Calculated properties

crystal & symmetry & theory & result \\
\hline
Ta$_2$Nb$_3$Te$_4$ & C2/m & DFT-r2SCAN & V/N 23.9 A^3/atom \\
RbCu2PaS4 & Cmcm & an optimally tuned hybrid with spin-orbit coupling & theoretical energy band gap 2.05 eV \\